DFT results

Compound, Symmetry, Theory, Result
C4H4N6S2, "C2/c, #15", r2SCAN+rVV10, hole mass (along c) 7.4 m_e; hole mass (along b) 14 m_e
Y5Co5In, "Cmcm, #63", r2SCAN, states at the Fermi level 0.54 per eV per atom
Rb2LiCuCl6, "Fm-3m, #225", r2SCAN, mean electron mass 1.80 m_e
CsLuGeSe3, "P21/m, #11", HSE06, theoretical least direct gap 1.61 eV; theoretical band gap with spin-orbit coupling 1.52 eV